Al₄BaNi (Cmcm, orthorhombic) by r2SCAN → Drude plasma frequency 4.30 eV, Fermi-surface rms average of vF 6.32 ×10⁵ m/s, resistivity–mean free path product (ρλ) 18.0 ×10⁻¹⁶ Ω m², minimum plasma frequency 2.86 eV, ωp,max 5.62 eV, ρλ product along the best axis 10.8 ×10⁻¹⁶ Ω m²